DFT results

RuSi2Al6 (P-62m, #189) by DFT-PBEsol -> elastic constant C33 153.7 GPa, elastic constant C44 54.25 GPa, Poisson's ratio (Hill average) 0.267, longitudinal speed of sound in a polycrystal 7.041 km/s, transverse speed of sound in a polycrystal 3.971 km/s, elastic Debye temperature 524.9 K
KNa4CuO2Se (P4/mmm) by MACE-MPA-0+D3(BJ) (machine-learned potential) -> lowest optical phonon at the zone centre (negative if imaginary) 46.85 cm⁻¹
Al4PAs2Sb (R3m) by DFT (r2SCAN) -> mean electron effective mass 0.33 m_e
LiNi2Au9 (P-3m1, #164) by MACE-MPA-0 (machine-learned potential) -> shear modulus (Hill average) 31.52 GPa, Young's modulus (Hill average) 87.19 GPa, elastic constant C11 177.4 GPa, elastic constant C12 104.6 GPa, elastic constant C13 94.78 GPa, elastic constant C33 176.3 GPa
CoFBr (P21/m, #11), in the unit cell of CoFCl by rVV10 -> lowest optical phonon at the zone centre (negative if imaginary) 86.87 cm⁻¹
SrMg2P2 (P-3m1, #164) by DFT (r2SCAN) (remark: without LO-TO splitting) -> highest zone-center phonon frequency 313 cm-1
ZnGaNO (Pca21, #29) by hybrid DFT (HSE06) -> volume 11.7 Å³/atom
BaSrTe2 (R3m, #160) by DFT (r2SCAN) -> formation energy -2.01 eV/atom
MgLu3Y2 (P4/mmm, #123) by hybrid DFT (HSE06) -> theoretical band gap 0.00 eV
TiPt6Pd (P4/mmm), at 5 GPa by DFT (r2SCAN) -> theoretical band gap 0.00 eV
beta-Y2Si2O7 (C2/m, #12) by optB88-vdW -> theoretical band gap 4.85 eV
YInOSe2 (P4/nmm) by SevenNet-l3i5 (machine-learned potential) -> bulk modulus 67 GPa
TiTa4Mo (C2/m, #12), uniaxial [100] strain of -1.5% by hybrid DFT (HSE06) -> volume 17.4 Å³/atom
AuCu3Zn4 (P4/mmm, #123) by DFT (r2SCAN) -> theoretical band gap 0.00 eV
Sc6BiSbPS3 (C2, #5) by DFT (r2SCAN) -> mean distance from Bi to its 6 nearest neighbours 2.896 Å, mean distance from Sb to its 6 nearest neighbours 2.860 Å
Cd3N2 (C2/m, #12), in the unit cell of Ca3N2 by optB88-vdW -> theoretical band gap 0.00 eV
brookite TiO2 (Pbca), -1.6% uniaxial strain along [001] by r2SCAN+D3(BJ)-ATM -> energy relative to the unstrained cell 1.928 meV/atom, uniaxial stress, positive in tension -3.612 GPa
MgLaCu2Zn2 (P-3m1, #164) by DFT (r2SCAN) -> density 6.248 g/cm³, mean distance to the nearest neighbour 2.670 Å, lattice constant a 4.299 Å, lattice constant c 6.991 Å, mean distance from the Cu site to its 10 nearest neighbours 2.844 Å
β-NaN3 by DFT (r2SCAN) -> static dielectric constant 4.6; vs measured: static permittivity = 6.4
NaBaAs (P-6m2, #187) by DFT (r2SCAN) (remark: doubtful: it includes the strain energy of another functional's geometry) -> formation energy -0.91 eV/atom
Eu4AgAs (Cmmm) by rVV10 -> net magnetic moment 4.90 μB/atom
Pb2Cd3STe4 (R3m, #160) by DFT-PBEsol -> formation energy -0.30 eV/atom
AsAt3 (R-3) by DFT (LDA) -> hole mass (harmonic mean over directions) 1.107 m_e, shear modulus (Hill average) 9.74 GPa, Young's modulus (Hill average) 24.63 GPa, elastic constant C11 36.32 GPa, elastic constant C12 10.23 GPa
ScZrRuPt (F-43m, #216), (001) plane strained biaxially by +2%, remaining dimensions unchanged by PET-OMat-S (machine-learned potential) -> lowest optical phonon at the zone centre (negative if imaginary) 87.66 cm⁻¹
LiIrAs2O6 (R3, #146) by r2SCAN+rVV10 -> volume 11.5 Å³/atom
Sr4As2N (I4/mmm, #139) by DFT-PBEsol (remark: without LO-TO splitting) -> highest zone-center phonon frequency 390 cm-1
Ni2Cu3Al2 (C2/m, #12) by r2SCAN+rVV10 -> formation energy -0.30 eV/atom
AcCuSeO6 (P312, #149), in the unit cell of AcCuTeO6 by AM05+U -> largest spin moment on one atom 0.840 μB
MgSnHg2S4 (I-42m, #121) by HISS -> theoretical band gap 1.39 eV
MoCu2Al (P4mm, #99) by DFT-PBEsol -> resistivity times mean free path, ρλ (mean over directions) 11.56 10⁻¹⁶ Ω m², resistivity times mean free path, ρλ (in the basal plane) 10.22 10⁻¹⁶ Ω m², resistivity times mean free path, ρλ (along c) 15.68 10⁻¹⁶ Ω m², Poisson's ratio (Hill average) 0.328, longitudinal speed of sound in a polycrystal 5.832 km/s, transverse speed of sound in a polycrystal 2.950 km/s
LaZrC (Pmmn, #59) by PET-OMat-S (machine-learned potential) (remark: without LO-TO splitting) -> highest zone-center phonon frequency 460 cm-1
Mg6S2Te3Se (P1, #1) by DFT-PBEsol -> mean electron effective mass 0.19 m_e